When a surface Cu atom (bonded to 9 Cu, and to Ga of the adsorbate; level with the adsorbate-free surface's top heavy atom; one of 3 alike) beside intact adsorbed GaEt3 on Cu(111) (clean surface) (coverage 1.14 per nm²) is calculated with PBEsol ΔSCF on r²SCAN+rVV10 geometries (remark: its lab check passed, but had no case like this), the core-level Cu 2p3/2 binding energy (from the Fermi level, calibrated to one measured line) is 932.63 eV and the core-level Cu 2p3/2 binding-energy shift (relative to the substrate's own line) is -0.18 eV.